First-principles data

We ran DFT-PBEsol on La3MgGa3Si2O14 (P321) and found that its magnetization M is 0.00 μ_B/atom.

When KRh₂As₂ (I4/mmm) is calculated with DFT-r2SCAN, the 300 K resistivity of 8-nm-wide square nanowires calculated with the r²SCAN functional is 32.7 micro-ohm cm.

When Mg3Co2O6 (C2/m) is calculated with DFT-r2SCAN, the formation energy per atom is -2.11 eV/atom.

When YHg₂Pb (P4/mmm) is calculated with DFT-r2SCAN, the cell volume per atom is 24.9 Å³/atom.

We ran PBEsol, harmonic on BaGa₂Se₄ (I422) (element: Ba) and found that its PBEsol frequency of the lowest zone-center optical mode (imaginary shown as negative) is 33 cm^-1, its ω_max(Γ) (PBEsol, no NAC) is 281 cm^-1, its PBEsol-calculated frequency of the lowest-lying cell-doubling phonon (negative for an unstable mode) is 32 cm^-1, its most negative phonon frequency (PBEsol, 0 if no imaginary modes) is 0 cm^-1, its ω_max (PBEsol phonons) is 283 cm^-1 and its average phonon frequency (PBEsol) is 137 cm^-1.

We ran DFT-r2SCAN on La₉Sc₇O₂₄ (P1̄) and found that its magnetization M is 0.00 μ_B/atom.

When LaRu₃B₂ (P6/mmm) is calculated with isotropic Eliashberg theory in PBEsol, the superconducting transition temperature from isotropic Eliashberg theory is 2.7 K.

When Na3LiF2 (R-3m) is calculated with r2SCAN+rVV10, for the best-conducting or the mean polarisation, the ħω_p of the lowest plasmon (most conductive polarisation or polarisation average) is 4.10 eV.

When PbCl2-type ThS₂ is calculated with DFT-HSE06, the theoretical band-gap energy is 1.76 eV.

When WO₂(SO₄) (Pc) is calculated with r2SCAN+D4, the formation energy per atom is -1.74 eV/atom.

We ran r2SCAN+rVV10 on BaTaTe₃ (P6₃/mmc) and found that its formation energy per atom is -0.99 eV/atom.

We ran r2SCAN, from the optical spectrum on SrCaCu₂O₄ (P4/mmm) and found that its free-carrier plasma energy is 4.24 eV.

We ran r2SCAN with spin-orbit coupling on BaPdGe₃ (I4mm) and found that its Fermi-surface-averaged spin splitting in r²SCAN is 36 meV.

We ran r2SCAN+rVV10 on ScPtBi (F4̄3m) and found that its magnetization M is 0.00 μ_B/atom.

We ran r2SCAN+rVV10 on BeSn(PO₄)₂ (P4̄) and found that its cell volume per atom is 13.7 Å³/atom.

We ran DFT-HSE06 on Rb2HfF6 (P-3m1) and found that its formation energy per atom is -3.56 eV/atom.